tungsten disulfide, sheet, uniaxial ε = +3% along the shortest lattice translation; GFN1-xTB (tight binding) (remark: without LO-TO splitting); highest phonon wavenumber at q = 0 (without LO–TO splitting): 442 cm-1
ordered In0.5Al0.5P [F-43m]; MACE-MPA-0+D3(BJ) (machine-learned potential); volume: 22.9 Å3/atom